First-principles data

tetragonal TaAg8 in #139 by PBEsol -> electronic density of states near the Fermi level (within about 0.2 eV) 0.396 states/eV per atom